First-principles data

| Compound | Symmetry | System | Theory | Energy relative to the unstrained cell [meV/atom] | Uniaxial stress, positive in tension [GPa] |
|---|---|---|---|---|---|
| RuAl2 | #139 | +2% [100] uniaxial strain | PBEsol | 3.716 | 4.442 |